According to r²SCAN, AgO₆ScSrTe (Pc, #7) has a density of 6.15 g/cm³, an energy above competing phases of 2 meV/atom and a cohesive energy of 4.98 eV/atom.